{"compound": "MoMnFe", "space_group": "Imma, no. 74", "method": "DFT (r2SCAN)", "calculated VBM–CBM gap [eV]": 0.00}
{"compound": "Mg2SnSiP4", "space_group": "I-4, no. 82", "method": "hybrid DFT (HSE06)", "calculated VBM–CBM gap [eV]": 2.34}
{"compound": "MgB4O7", "space_group": "Cmcm", "method": "DFT (r2SCAN)", "calculated VBM–CBM gap [eV]": 7.67}
{"compound": "Gd2MgCrO6", "space_group": "P-1", "method": "hybrid DFT (HSE06)", "calculated VBM–CBM gap [eV]": 2.55}
{"compound": "C7H6BFO3", "space_group": "P-1, no. 2", "method": "hybrid DFT (HSE06)", "calculated VBM–CBM gap [eV]": 3.85}
{"compound": "TlPuSe2", "space_group": "R-3m, no. 166", "method": "hybrid DFT (HSE06)", "calculated VBM–CBM gap [eV]": 1.88}
{"compound": "PaU2PuAs4", "space_group": "P2/m, no. 10", "method": "hybrid DFT (HSE06)", "calculated VBM–CBM gap [eV]": 0.00}
{"compound": "C4H6HgN8", "space_group": "I41/a, no. 88", "method": "r²SCAN+rVV10", "calculated VBM–CBM gap [eV]": 4.14}